DFT results

formula; symmetry; case; functional; remark; result
Pt4TaS7Se3; P3m1; [1-100]–[0001] shear strain: +4.5%; DFT-LDA; -; density of states within about 0.4 eV of the Fermi level 0.221 states/eV per atom
Fe4WV5; P4/mmm; -; DFT (PBEsol); without LO-TO splitting; top optical phonon 329 cm-1
TlKI2; R-3m; -; DFT (PBEsol); -; "elastic constant C33 19.22 GPa; elastic constant C44 12.03 GPa; Poisson's ratio (Hill average) 0.312; longitudinal speed of sound in a polycrystal 2.184 km/s; transverse speed of sound in a polycrystal 1.141 km/s; elastic Debye temperature 109.1 K"
RuZrSi; P-62m; [1-100]–[0001] shear strain: +3.6%; DFT (r2SCAN); -; "mean distance to the nearest neighbour 2.559 Å; shortest distance from Zr to its first shell of neighbours 2.686 Å; longest distance from Zr to its first shell of neighbours 3.101 Å"
Co2ScC; P6222; P = 10 GPa; DFT (PBEsol); -; density of states within about 0.4 eV of the Fermi level 0.815 states/eV per atom
MgTe; P42/mnm; +1% uniaxial strain along [100]; DFT (r2SCAN); -; "onset of strong absorption (10 per μm) 3.887 eV; reflectance at 589 nm 16.85 %; refractive index at 589 nm 2.393; extinction coefficient at 589 nm 0.000; refractive index at 193 nm 1.788; extinction coefficient at 193 nm 2.231"
BiCu3; Pmmn; -; MS-PBEl; doubtful: it includes the strain energy of another functional's geometry; energy of formation 0.1 eV/atom
V2Se3SH2; Cm; -; HSE06+D3; -; calculated band gap 1.6 eV